Within HSE06 ΔSCF on r²SCAN+rVV10 geometries, a surface Mg atom (bonded to 5 O, and to F of the adsorbate; 0.1 Å above the adsorbate-free surface's top heavy atom; one of 2 alike) beside intact adsorbed ClF3 on clean MgO(100) (adsorbate coverage of 0.71 per nm²) (remark: its lab check passed, but had no case like this; its calibration, in a metal, may not carry over; at best metastable, as a reacted form is lower) is found to have an E_B(Mg 2p3/2) (adsorbate-free surface E_vac = 0, calibrated to one experimental line) of 53.88 eV.